Calculated properties

Formula & Symmetry & Case & Method & Remark & Result \\
\hline
CuIn4AlTe8 & P-42m & - & PBEsol & - & average volume per atom 32.9 Å3/atom \\
orthorhombic CdZn₂STe₂ & C222 & -1% biaxial strain in the (001) plane & HSE12 & - & calculated energy band gap 0.93 eV \\
ZrPd2NiSi4 & Pm & +1.5% biaxial strain in the (100) plane & r2SCAN & - & average volume per atom 15.0 Å3/atom \\
monoclinic Ta₂CrFeRu₂ & C2/m & +3% uniaxial strain along [100] & MACE-MPA-0 (machine-learned potential) & - & average volume per atom 14.7 Å3/atom \\
rhombohedral WTi₂Mo₂C₅ & R3m & - & r2SCAN & - & cell parameter a 3.065 Å; c-axis lattice parameter 37.94 Å; density ρ 8.577 g/cm^3; average nearest-neighbour interatomic distance 2.167 Å; minimum first-shell distance around W 2.164 Å; longest W bond length in the first coordination shell 2.177 Å \\
SrRuFeP2 & I-4m2 & - & PET-OMat-S (machine-learned potential) & - & average volume per atom 17.7 Å3/atom \\
tetragonal Ag₂MnSnS₄ & I4̄ & - & mBEEF & doubtful: it includes the strain energy of another functional's geometry & enthalpy of formation -0.48 eV atom⁻¹ \\
MgY2Ni9 & R3m & - & HSEsol & - & magnetic moment per atom 0.28 μB/atom \\
rhombohedral Sr₂CoAl & R3m & on the lattice of Sr2PdAl & PBEsol & - & C13 5.63 GPa; C33 18.47 GPa; C44 5.36 GPa; Poisson's ratio (Voigt–Reuss–Hill average) 0.297; vL (polycrystal) 2.801 km s⁻¹; speed of sound (shear waves, polycrystal) 1.506 km s⁻¹ \\
monoclinic ordered CdHf₀.₅Zr₀.₅N₂ & P2/m & - & HISS+SOC & - & Debye temperature from elastic constants 429.0 K \\
tetragonal CuGaSeS & P4̄ & - & PET-MAD-S 1.6 (machine-learned potential) & - & average volume per atom 20.2 Å3/atom \\
Ba3MoN3 & Cmcm & - & r2SCAN & - & average volume per atom 22.4 Å3/atom \\
tetragonal Cs₃NbO₈ & I4̄2m & on the lattice of Rb3NbO8 & HSE06 & - & average nearest-neighbour interatomic distance 1.855 Å; mean distance between the Cs site and its first-shell neighbors 3.097 Å \\
tetragonal Sr₄PBiS & I4mm & at 1 GPa & PBEsol & - & calculated energy band gap 0.52 eV \\
tetragonal Lu₃PdNi₂ & P4/mmm & +1% biaxial strain in the (100) plane & MS0 & - & density of states N(E) averaged over approximately EF ± 0.2 eV 0.609 states/eV per atom \\
cubic Cs₂InBiI₆ & Fm3̄m & -1.5% biaxial strain in the (111) plane & HSE06 & - & calculated minimum direct band gap 0.856 eV; strain-induced change in total energy 1.695 meV per atom; average in-plane stress (tensile positive) -0.212 GPa \\